Simulation summary

Crystal; Case; Theory; Remark; Result
amorphous Al2O3 bearing 7.2 OH groups per square nanometer; "C atom (in a molecule with no bond to the surface; bonded to 3 C and Pt) of intact adsorbed Pt(MeCp)Me3, coverage 0.90 per nm²"; r²SCAN ΔSCF on r²SCAN+rVV10 geometries; "its lab check passed, but had no case like this; one small patch, and a learned potential made the glass; the surface is metastable, as it has a lower form"; EB(C 1s) (adsorbate-free surface E_vac = 0, calibrated to one experimental line) 289.79 eV
wurtzite indium nitride; Au interstitial (Au_{i}); DD-RSH-CAM; "a lower state may be missing; a further charge may be stable; this method missed its lab check"; "max. stable charge state q 1 e; lowest stable charge state 0.00 e"